Pt2Co4Pd (space group R3m); TM; DOS within ~0.2 eV of EF 1.012 states/eV per atom; electron spin polarization in an energy window around EF -67.04 %; max. atomic spin moment ms 1.976 Bohr magnetons
Ru3Zr3Ge2Si (space group P-62m); HSE06; DOS within ~0.2 eV of EF 0.321 states/eV per atom